DFT results

With DFT-r2SCAN, we obtain for decohesion at a (10-10) layer of tin atoms substituting for aluminum in hexagonal AlN in P6_3mc, #186 (wurtzite, 1.62 Sn atoms/nm² (1 per 4 primitive surface cells), charge-neutral supercell, cleaved across an interlayer spacing of 1.79 Å, both faces terminated by Al and N) (remark: not checked against measurements; may depend on the slab's thickness) a change in relaxed cleavage energy per tin atom (energy of segregation from the crystal to the cleaved surface, negative means embrittlement) of -3.32 eV, a relative shift of the relaxed separation work from the pure-crystal value of -17.8 % and a relaxed cleavage energy (sum over both faces) of 3.98 J/m2.